| formula | symmetry | case | theory | ionization energy [eV] |
|---|---|---|---|---|
| SnSi9 | I-4 | (110) surface | r2SCAN meta-GGA | 4.9 |